crystal & space group & method & long-wavelength birefringence in the independent-particle approximation & independent-particle refractive index in the long-wavelength limit \\
\hline
MgN$_6$ & #70 & r2SCAN with independent particles and HSE06's gap, at long wavelengths & 0.582 & 1.59 \\
baddeleyite-type NOTa & - & r2SCAN+rVV10 with independent particles and HSE06's gap, at long wavelengths & 0.200 & 2.68 \\
HfV2O6 & Pbcn & r2SCAN+U with independent particles and r2SCAN+U's gap, at long wavelengths & 0.325 & 2.71 \\
ClSbSr$_2$ & #141 & r2SCAN with independent particles and G0W0's gap, at long wavelengths & 0.080 & 2.33 \\